{"compound": "Ba2Sr5", "space_group": "C2/c", "method": "r2SCAN", "electrons per atom (filled shells, Ba 5p)": 6.0, "band centre from the Fermi level (filled shells, Ba 5p) [eV]": -14.57}
{"compound": "monoclinic Tl₂MnZr₂Te₆", "space_group": "C2/m, No. 12", "method": "r2SCAN+rVV10", "hole mass (at 5° from [101]) [m_e]": 0.25, "hole mass (at 15° from [10−1]) [m_e]": 1.2, "hole mass (along b) [m_e]": 1.7}
{"compound": "trigonal RbPbTbBr₆", "space_group": "P3̄1c, No. 163", "method": "r2SCAN+rVV10", "hole mass (in the ab plane) [m_e]": 9.4, "hole mass (along c) [m_e]": 9.4}
{"compound": "tetragonal Sr₂Au₃Sn₄Ge", "space_group": "P4̄m2, No. 115", "method": "r2SCAN", "colour CIELAB (L*)": 78, "colour CIELAB (a*)": 0.00, "colour CIELAB (b*)": 1, "colour CIELAB (C*)": 1}